Simulation summary

HSE06 on r²SCAN geometries gives an O atom (bonded to 3 In and 1 Ga; 2.69 Å from the defect) at interstitial H (charge +1; as a hydroxyl; nearest metals Ga at 2.4 Å, In at 2.6 Å, In at 2.6 Å, In at 2.7 Å and In at 2.9 Å) in amorphous In-Ga oxide (In:Ga = 1:1) (remark: such values missed their lab check; a learned potential made the glass) an electric quadrupole coupling constant C_Q of the O-17 nucleus of -3.30 MHz. HSE06 hybrid DFT predicts that a defect pair of a phosphorus atom occupying a silicon lattice site and a vacant hafnium site in zircon-type HfO4Si (charge 0, spin 1/2, about C1 symmetry, nucleus: O with 1 Si at 1.61 Å and 2 Hf at 2.12 to 2.28 Å, 2.75 Å from the atom with the most spin) (remark: this charge is never the stable one) has a ¹⁷O Fermi contact term of -1.08 MHz, a ¹⁷O anisotropic HFCC A_aniso (A∥ = A_iso + 2A_aniso) of -4.06 MHz, a ¹⁷O quadrupolar coupling constant CQ of -2.88 MHz, an EFG asymmetry (Vxx − Vyy)/Vzz of 0.87, a Voronoi spin population of the atom of 0.020 electrons and a p-orbital spin population in the atom's PAW sphere of 0.019 electrons. transition-state theory on RPBE gives a Co self-adatom on Co(0001) with 25 at.% Sb in the outermost layer (remark: not checked against measurements; the adatom is metastable, as it's lower once it enters or rearranges the surface; the added element's arrangement is assumed) a k_hop per path along the easiest direction (T = 25 °C) of 48000 s⁻¹, a k_hop per path along the easiest direction (T = 100 °C) of 1.7e+06 s⁻¹, a k_hop per path along the easiest direction (T = 250 °C) of 9.6e+07 s⁻¹ and a k_hop per path along the easiest direction (T = 400 °C) of 9.1e+08 s⁻¹. ωB97M-V/SMD//B3LYP-D4 predicts that the second transition state in the aqueous cleavage of the Si-O bond of SiF3-OSi(OH)3 (a cluster model of SiO2) by water (6 further explicit waters, in pure water, associative path; at this point: H transfer) has a WBI of the Si–O bond to the leaving group of 0.69, an IAO atomic charge at the Si centre of 2.02 e and an IAO charge on the leaving O of -1.03 e. PBE0-D3(BJ)/SMD//B3LYP-D4 predicts that Si-Ge bond breaking by H2O in the water-solvated Si(GeH3)(OH)2-GeH3 cluster model of SiGe (in neat water with 2 additional explicit waters, associative route) (remark: this method missed its lab check) has a Gibbs free energy change from the separated reactants to the product complex at 25 °C of -66.9 kJ mol⁻¹. ωB97M-V//ωB97X-D3(BJ) predicts that the formation of Pt(CH3)2(NH2)2(CO) from Pt(CH3)2(CO) and N2H4 by gas-phase oxidative addition (remark: spin-contaminated) has an Eckart tunneling correction factor for the highest transition state at 100 °C of 1.4, an Eckart tunneling correction factor for the highest transition state at 200 °C of 1.3, an Eckart tunneling correction factor for the highest transition state at 300 °C of 1.2 and an Eckart tunneling correction factor for the highest transition state at 400 °C of 1.1. optB88-vdW//rev-vdW-DF2 predicts that single O atom on the Ir(211) surface bearing 1.6 CH3C5H4 per nm² (A = 1.82 nm²) (remark: the same calculation in rev-vdW-DF2 missed its lab check on clean surfaces; the clean surface's cell may differ in width) has a weakening of adsorption relative to the clean surface (positive if weaker) of -0.02 eV. DD-PBE0 on HSE06 geometries predicts that Sr on Hf's site in HfO2 (space group Pca21) (charge -1, spin 1/2, about C1 symmetry, nucleus: Hf with 7 O at 2.04 to 2.25 Å, 3.11 Å from the atom with the most spin) (remark: this charge is never the stable one; the electron may be partly the host's own; the isotropic part lacks core polarization) has a ¹⁷⁷Hf isotropic hyperfine parameter a_iso of -5.96 MHz and a ¹⁷⁷Hf dipolar HFC A_dip (A∥ = A_iso + 2A_dip) of -0.26 MHz. HSE06 hybrid DFT gives H interstitial close to the Si(001)/Al2O3 interface (1.0 Å into amorphous Al2O3 from interface 2 (lower Si(001)/Al2O3 interface), bonded to 1 O at charge +1 and to 1 Si at charge -1) (remark: one site in one model; one charge is only metastable; its rebonding leaves an atom further out short of a bond; this method missed its lab check; includes rebonding) a vertical charge transition level above the Si VBM (charge 0 → +1) of -0.12 eV, a lattice relaxation energy following the vertical 0 → +1 transition of 2.31 eV and an offset ΔQ of the potential energy minima in the configuration coordinate diagram, +1/0 of 5.9 amu^½ Å. HSE06-D3(BJ)//r²SCAN+rVV10 predicts that the reaction AlMe2(OiPr) → AlMe(OiPr)* + Me* (dissociative adsorption) on unpassivated a-InGaZnO4 surface (simulation cell of area 1.16 nm²) (remark: one patch of a glass that a learned potential made) has a calculated initial band gap Eg of the thin slab with its surface states of 2.99 eV, a highest occupied orbital energy E_HOMO of the unreacted slab (vacuum level at zero) of -8.03 eV, a lowest unoccupied orbital energy of the unreacted slab on the vacuum scale of -5.04 eV, a calculated thin-slab band gap with surface states for the activated complex of 2.68 eV and a calculated band gap of the thin slab with adsorbed products (surface states included) of 2.96 eV. ωB97M-V//r²SCAN+rVV10 gives the ligand transfer O* + PF5 → O-PF4* + F*, which hands F to a top Mg atom (originally bonded to 5 O) on MgO(100) at zero adsorbate coverage (cell area 1.41 nm²) (remark: not checked against measurements; a higher saddle may lie on the way; a lower path may exist; includes a rearrangement of the surface; the saddle covers only part of the step; the saddle may be that of another motion) an Eb,rev of 0.24 eV. r²SCAN+rVV10 gives the etch step (*O)2SiCl2 + Cl2(g) → (*O)SiCl3 + *OCl (Cl2 breaking the Si-O back bond; once the site has reacted with 1 HCl) on hydroxylated (101) face of α-cristobalite (SiO2) bearing 4.9 Q³ silanols per nm² (in-plane cell area of 1.63 nm²) a bond length d_Si–Cl in the product for the bond formed in the reaction of 2.02 Å and a bond length d_O–Cl in the product for the bond formed in the reaction of 1.68 Å.